Calculated properties

crystal; symmetry; system; method; linear thermal expansion at 300 K in dynamics under a universal potential [10⁻⁶/K]
Sc6Sb5Te; C2/m, monoclinic; temperature: 1200; PET-MAD, by classical dynamics at 300 K; 13.2
ZrNbSi; Pnma, orthorhombic; temperature: 1600; PET-MAD, by classical dynamics at 300 K; 7.2
Ti2MnFe3; P63/mmc, hexagonal; temperature: 1200; PET-OMat, by classical dynamics at 300 K; 11.2
Hf3Ge; P42/n, tetragonal; temperature: 1200; PET-MAD, by classical dynamics at 300 K; 8.1
Sc5Te4; I4/m, tetragonal; temperature: 1600; PET-OMat, by classical dynamics at 300 K; 17.1
NiRhAs; P4/nmm; temperature: 1200; PET-MAD, by classical dynamics at 300 K; 14.1
MgTa2N4; Cmcm; temperature: 1600; PET-MAD, by classical dynamics at 300 K; 9.9
BiTh3Te2; P4/mmm, tetragonal; temperature: 1200; PET-MAD, by classical dynamics at 300 K; 15.1